Calculated properties

crystal & space group & functional & remark & site magnetic moment (max.) [Bohr magnetons] & μ_0M_s [T] & energy of the lowest non-ferromagnetic order relative to the ferromagnetic state [meV per magnetic atom] \\
\hline
Al$_{3}$O$_{5}$ & No. 71 & r²SCAN & - & 0.70 & 0.00 & -2 \\
Li$_{22}$Co$_{11}$O$_{20}$F$_{4}$ & No. 5 & r2SCAN+U & the magnetic order is undecided & 2.63 & 0.75 & -1 \\